Simulation summary

| Crystal | Space group | Case | Functional | Result |
|---|---|---|---|---|
| Rb2KZr2I7 | #15 | - | r²SCAN+rVV10 | bulk modulus 16 GPa |
| LiCuZnTe2 | #115 | H_i | the study of a defect (r²SCAN, against HSE06's band edges) | defect's formation energy in mid-gap, under the growth that favours it 1.73 eV |
| Cs3NbS4 | #62 | - | HSE06 | formation energy -1.41 eV per atom |
| CaO3 | #41 | - | r²SCAN+rVV10 | shear modulus 30 GPa; Young's modulus 80 GPa |